Calculated properties

sandwich of non-crystalline ZrO2 between TiN(001) slabs (oxygen content raised by 5.2 atoms per nm²), Zr atom (bonded to 6 O at 2.08 to 2.25 Å and 1 N at 2.72 Å; 1.9 Å from the defect's centre; 2.7 Å into the amorphous ZrO2 from the electrode's outer plane) at an O vacancy (2.0 Å into the amorphous ZrO2 from the electrode's outer plane) in a stack
functional: PBEsol ΔSCF on r2SCAN geometries
remark: atoms' shifts narrowly missed their lab check; one small model of the interface; includes a wider rearrangement of the stack; atoms move off their sites; the defect has rebonded away from its first site; a final state screened by an electron from the metal, up to 1 eV under the poorly screened one; the shift's zero is unsure by a few tenths of an eV
Zr 3d XPS chemical shift from the mean binding energy 3–5.5 Å from the metal electrode in defect-free amorphous ZrO2: 0.17 eV
initial-state part of the Zr 3d XPS chemical shift, measured from the mean line position 3–5.5 Å away from the metal in amorphous ZrO2 with the defect absent: 0.43 eV
screening part of the Zr 3d XPS chemical shift, measured from the mean line position 3–5.5 Å away from the metal in amorphous ZrO2 with the defect absent: -0.26 eV

HfO4Zr (Pc), complex of C at the O position and Ga at the Hf position, polar orthorhombic phase, Hf and Zr in alternate (001) planes, charge +1, on the O site with 2 Hf at 2.12 to 2.24 Å and 2 Zr at 2.15 to 2.26 Å, atom: Zr with 6 O at 2.03 to 2.27 Å and 1 C at 2.36 Å, 2.3 Å from the defect
functional: r2SCAN ΔSCF
remark: such values missed their lab check, which had only other elements
Zr 3d core-level shift (CLS) referenced to the ideal bulk crystal: -0.61 eV
initial-state term of ΔEB(Zr 3d) (defective minus perfect crystal): -0.34 eV
core-hole screening component of the zirconium 3d XPS chemical shift vs. the defect-free crystal: -0.27 eV

non-crystalline ZrO2 layer over a non-crystalline Al2O3 underlayer, Zr atom (bonded to 6 O at 2.03 to 2.31 Å; 2.5 Å from the defect's centre; 4.1 Å into the amorphous ZrO2 from the interface) at an O vacancy (charge +1; spin moment 1 μB; 5.6 Å into the amorphous ZrO2 from the interface) in a stack
functional: r2SCAN ΔSCF on HSE06 geometries
remark: atoms' shifts narrowly missed their lab check; one small model of the interface; the mean of any spin-split line; includes a wider rearrangement of the stack
EB − ⟨EB⟩ for Zr 3d (average taken inside the amorphous ZrO2 without the defect): -0.82 eV

amorphous ZrO2 on amorphous SiO2, Zr atom (bonded to 7 O at 1.98 to 2.39 Å; 2.9 Å from the defect's centre; 0.9 Å into the amorphous ZrO2 from the interface) at an O vacancy (charge +1; spin moment 1 μB; 2.8 Å into the amorphous ZrO2 from the interface) in a stack
functional: PBEsol ΔSCF on HSE06 geometries
remark: atoms' shifts narrowly missed their lab check; one small model of the interface; the mean of any spin-split line; includes a wider rearrangement of the stack; atoms move off their sites
EB − ⟨EB⟩ for Zr 3d (average taken inside the amorphous ZrO2 without the defect): -0.58 eV

baddeleyite (O2Zr), Se at the O position, charge +2, on the O site with 3 Zr at 2.05 to 2.16 Å, atom: Zr with 6 O at 2.02 to 2.18 Å and 1 Se at 2.96 Å, 2.3 Å from the defect
functional: HSE06 ΔSCF on r2SCAN geometries
remark: such values missed their lab check, which had only other elements
Zr 3d core-level shift (CLS) referenced to the ideal bulk crystal: 0.55 eV

o-phase Hf0.5Zr0.5O2(100) on an amorphous SiO2 layer, Zr atom (bonded to 6 O at 2.03 to 2.49 Å and 1 N at 2.06 Å; bonded to the added N; 1.4 Å into the orthorhombic Hf0.5Zr0.5O2 from the interface) at an O vacancy with added N (charge -1; 0.3 Å into the orthorhombic Hf0.5Zr0.5O2 from the interface) in a stack
functional: HSE06 ΔSCF
remark: atoms' shifts narrowly missed their lab check; one small model of the interface; the alloy is an ordered stand-in
Zr 3d BE shift with respect to the mean line of pristine o-Hf0.5Zr0.5O2: -0.60 eV

monoclinic Ga2O3, complex of Zr at the Ga position and a H interstitial defect, charge 0, on the Ga site with 6 O at 1.94 to 2.07 Å, atom: Zr with 1 H at 2.03 Å and 6 O at 2.05 to 2.29 Å, part of the defect
functional: HSE06 ΔSCF on r2SCAN geometries
remark: such values missed their lab check, which had only other elements
Zr 3d binding energy minus that of zirconium substituting for gallium in charge state +1: -0.88 eV